DFT results

Q: What does r2SCAN+U give for triclinic Sr6LaMn(BO3)6 in P-1?
A: The shear modulus is 40 GPa and the Young's modulus is 103 GPa.